With DFT (r2SCAN), we obtain for a neutral P-on-Ga antisite defect (PGa) in In₂GaAlP₄ (No. 160) (32-atom supercell, referenced to the pure elements) (remark: doubtful: it includes the strain energy of another functional's geometry) a formation energy of 2.78 eV.